Simulation summary

According to r²SCAN, Zr5Ir2Bi2 [Cmce] has a Zr-4d N(EF) per eV per Zr atom of 0.96, an Ir-5d N(EF) per eV per Ir atom of 0.31, a Bi-6s N(EF) per eV per Bi atom of 0.021 and a Bi-6p N(EF) per eV per Bi atom of 0.31.
According to r²SCAN, Ti2VAuN [P4/mmm] has a Ti-3d N(EF) per eV per Ti atom of 0.86, a V-3d N(EF) per eV per V atom of 0.45, an Au-5d N(EF) per eV per Au atom of 0.14 and a N-2p N(EF) per eV per N atom of 0.034.
According to r²SCAN, Zr2TaMo [P4mm] has a Zr-4d N(EF) per eV per Zr atom of 1.13, a Ta-5d N(EF) per eV per Ta atom of 0.74 and a Mo-4d N(EF) per eV per Mo atom of 1.17.
At the r²SCAN level, YZn2 [Fd-3m] shows an Y-4d N(EF) per eV per Y atom of 1.00 and a Zn-3d N(EF) per eV per Zn atom of 0.011.
According to r²SCAN, Ba2ZrO3 [Immm] has a Ba-5d N(EF) per eV per Ba atom of 0.20, a Zr-4d N(EF) per eV per Zr atom of 0.24 and an O-2p N(EF) per eV per O atom of 0.008.
At the r²SCAN level, Ni6CuAl3 [P21/m] shows a Ni-3d N(EF) per eV per Ni atom of 0.63, a Cu-3d N(EF) per eV per Cu atom of 0.15 and an Al-3p N(EF) per eV per Al atom of 0.23.
At the r²SCAN level, TlMnTiS3 [Cmcm] shows a Tl-6s N(EF) per eV per Tl atom of 0.014, a Tl-6p N(EF) per eV per Tl atom of 0.070, a Mn-3d N(EF) per eV per Mn atom of 0.19, a Ti-3d N(EF) per eV per Ti atom of 1.19 and a S-3p N(EF) per eV per S atom of 0.053.
According to r²SCAN, NbWB2 [Pmc21] has a Nb-4d N(EF) per eV per Nb atom of 0.61, a W-5d N(EF) per eV per W atom of 0.64 and a B-2p N(EF) per eV per B atom of 0.095.
At the r²SCAN level, La2Au3Zn4Al [P-4m2] shows a La-5d N(EF) per eV per La atom of 1.19, a La-4f N(EF) per eV per La atom of 0.13, an Au-5d N(EF) per eV per Au atom of 0.088, a Zn-3d N(EF) per eV per Zn atom of 0.010 and an Al-3p N(EF) per eV per Al atom of 0.60.
At the r²SCAN level, Au2InTe [P4/mmm] shows an Au-5d N(EF) per eV per Au atom of 0.10, an In-5s N(EF) per eV per In atom of 0.13, an In-5p N(EF) per eV per In atom of 0.37, a Te-5s N(EF) per eV per Te atom of 0.038 and a Te-5p N(EF) per eV per Te atom of 0.48.
At the r²SCAN level, Mn2TiSe4 [Cm] shows a Mn-3d N(EF) per eV per Mn atom of 0.068, a Ti-3d N(EF) per eV per Ti atom of 0.27 and a Se-4p N(EF) per eV per Se atom of 0.069.
According to r²SCAN, Th2Fe2In [Cmmm] has a Th-6d N(EF) per eV per Th atom of 0.72, a Th-5f N(EF) per eV per Th atom of 0.22, a Fe-3d N(EF) per eV per Fe atom of 0.62, an In-5s N(EF) per eV per In atom of 0.036 and an In-5p N(EF) per eV per In atom of 0.55.
At the r²SCAN level, MoAl6 [Cmcm] shows a Mo-4d N(EF) per eV per Mo atom of 0.92 and an Al-3p N(EF) per eV per Al atom of 0.21.
At the r²SCAN level, ScHfIrGa [P4mm] shows a Sc-3d N(EF) per eV per Sc atom of 0.51, a Hf-5d N(EF) per eV per Hf atom of 0.52, an Ir-5d N(EF) per eV per Ir atom of 0.53, a Ga-4s N(EF) per eV per Ga atom of 0.049 and a Ga-4p N(EF) per eV per Ga atom of 0.13.
At the r²SCAN+U level, MnF3 [Pm-3m] shows a Mn-3d N(EF) per eV per Mn atom of 0.32 and a F-2p N(EF) per eV per F atom of 0.053.
At the r²SCAN+U level, SrAcCoO4 [Ama2] shows a Sr-4d N(EF) per eV per Sr atom of 0.012, a Co-3d N(EF) per eV per Co atom of 0.24, an Ac-6d N(EF) per eV per Ac atom of 0.012, an Ac-5f N(EF) per eV per Ac atom of 0.005 and an O-2p N(EF) per eV per O atom of 0.12.
According to r²SCAN, Ba7Sn3O2 [Cmmm] has a Ba-5d N(EF) per eV per Ba atom of 0.15, a Sn-5s N(EF) per eV per Sn atom of 0.011, a Sn-5p N(EF) per eV per Sn atom of 0.41 and an O-2p N(EF) per eV per O atom of 0.004.
At the r²SCAN level, LaMg4 [Immm] shows a La-5d N(EF) per eV per La atom of 1.36 and a La-4f N(EF) per eV per La atom of 0.14.
At the r²SCAN level, MoFePt4 [C2/m] shows a Mo-4d N(EF) per eV per Mo atom of 0.83, a Fe-3d N(EF) per eV per Fe atom of 0.60 and a Pt-5d N(EF) per eV per Pt atom of 0.35.
According to r²SCAN, ordered Hf0.5Zr0.5Sb0.5P0.5 [P63mc] has a Hf-5d N(EF) per eV per Hf atom of 0.36, a Zr-4d N(EF) per eV per Zr atom of 0.44, a Sb-5s N(EF) per eV per Sb atom of 0.006, a Sb-5p N(EF) per eV per Sb atom of 0.037 and a P-3p N(EF) per eV per P atom of 0.021.
At the r²SCAN level, ScCrMn [I212121] shows a Sc-3d N(EF) per eV per Sc atom of 0.57, a Cr-3d N(EF) per eV per Cr atom of 0.22 and a Mn-3d N(EF) per eV per Mn atom of 0.23.
According to r²SCAN, ZrVRu [Imma] has a Zr-4d N(EF) per eV per Zr atom of 0.52, a V-3d N(EF) per eV per V atom of 0.95 and a Ru-4d N(EF) per eV per Ru atom of 0.55.
At the r²SCAN level, Zn6Ga8Sn [R-3] shows a Zn-3d N(EF) per eV per Zn atom of 0.008, a Ga-4s N(EF) per eV per Ga atom of 0.094, a Ga-4p N(EF) per eV per Ga atom of 0.27, a Sn-5s N(EF) per eV per Sn atom of 0.062 and a Sn-5p N(EF) per eV per Sn atom of 0.49.
At the r²SCAN level, CrPt8Ga2 [C2/m] shows a Cr-3d N(EF) per eV per Cr atom of 0.74, a Pt-5d N(EF) per eV per Pt atom of 0.73, a Ga-4s N(EF) per eV per Ga atom of 0.077 and a Ga-4p N(EF) per eV per Ga atom of 0.19.